HSE06 predicts that a (001)-oriented AuO surface in C2/c (5.1 Å thick) has a calculated smallest direct gap of 0.798 eV.
WC gives the (11-20) surface of LiCaSn in P-6m2 (9.7 Å film) (remark: doubtful: the gap is so narrow that the bands may be crossed or inverted) a calculated smallest direct gap of 0.267 eV.
mBEEF gives a (100)-oriented ordered InSe<sub>0.5</sub>S<sub>0.5</sub> surface in Pmn2<sub>1</sub> (10.1 Å thick) a calculated smallest direct gap of 1.597 eV.
HSE12 gives a (010)-oriented CsCNSe surface in Pnma (15.9 Å thick) a calculated smallest direct gap of 5.044 eV.